Simulation summary

GGA-PBEsol run on Ti2ZnAl3, (100)-oriented slab, roughly 8 angstroms thick, using the ordered phase's crystallographic axes finished: unit cell dimension a = 3.972 Å, unit-cell edge length b = 12.01 Å, mean nearest-neighbour (NN) spacing = 2.709 Å, out-of-plane distance between the outermost atoms = 5.787 Å
r2SCAN+D3(BJ) run on MgSb4Te7 in P-3m1, lead replacing antimony (PbSb) (site 2 of 2), substitution level 1/12 finished: unit cell dimension a = 4.277 Å, c = 23.98 Å, doped-site bond distance d_avg, averaged over the 6 nearest neighbours = 3.193 Å, relative change in mean atomic volume = -0.170 %
r²SCAN run on Mo5CrC6 in Imm2, sulfur replacing carbon (SC) (next to 1 Cr and 5 Mo), substitution level 1/12 finished: unit cell dimension a = 2.914 Å, unit-cell edge length b = 16.90 Å, c = 5.043 Å, doped-site bond distance d_avg, averaged over the 6 nearest neighbours = 2.274 Å, relative change in mean atomic volume = 3.290 %
r²SCAN run on VRu4Si3 in P4/mmm finished: unit cell dimension a = 4.142 Å, c = 5.875 Å
r²SCAN run on Nb3V8Mo in P3m1, Ta substituting for Nb (next to 4 Nb and 12 V), 1 in 9 finished: unit cell dimension a = 5.049 Å, c = 8.059 Å, doped-site bond distance d_avg, averaged over the 16 nearest neighbours = 2.974 Å, relative change in mean atomic volume = -0.088 %
r²SCAN run on PdSnF6 in R-3, lead replacing tin (PbSn), substitution level 1/4 finished: unit cell dimension a = 5.137 Å, c = 15.18 Å, doped-site bond distance d_avg, averaged over the 6 nearest neighbours = 2.418 Å, relative change in mean atomic volume = -1.220 %
r²SCAN run on Pd7ZnAs2Te2 in C2/m, In substituting for Pd (6-fold site), 1 in 28 finished: unit cell dimension a = 5.609 Å, unit-cell edge length b = 5.612 Å, c = 14.81 Å, doped-site bond distance d_avg, averaged over the 6 nearest neighbours = 2.884 Å, relative change in mean atomic volume = 1.393 %
GGA-PBEsol run on Heusler Ni2MnSn in Fm-3m finished: unit cell dimension a = 5.962 Å, mass density = 9.123 g/cm³, mean nearest-neighbour (NN) spacing = 2.582 Å, shortest interatomic contact = 2.582 Å [experiment: a = 6.053 Å (L21, 298 K)]
r²SCAN run on Pd3Au3Ag3In5Sn in R3 (remark: doubtful: the k-mesh, or the interpolation on it, may be too coarse) finished: unit cell dimension a = 7.828 Å, c = 16.97 Å
HSE run on HfSeHBr, ultrathin sheet finished: unit cell dimension a = 3.575 Å, out-of-plane distance between the outermost atoms = 3.630 Å
r²SCAN run on C15 NbCr2 in Fd-3m, Pb substituting for Cr, 1 in 16 finished: unit cell dimension a = 6.995 Å, doped-site bond distance d_avg, averaged over the 6 nearest neighbours = 2.658 Å, relative change in mean atomic volume = 3.550 %
r2SCAN+D3(BJ) run on SiSSe in P-1, oxygen replacing sulfur (OS), substitution level 1/12 finished: unit cell dimension a = 6.168 Å, unit-cell edge length b = 6.702 Å, c = 7.604 Å, doped-site bond distance d_avg, averaged over the 2 nearest neighbours = 1.668 Å, relative change in mean atomic volume = -0.634 %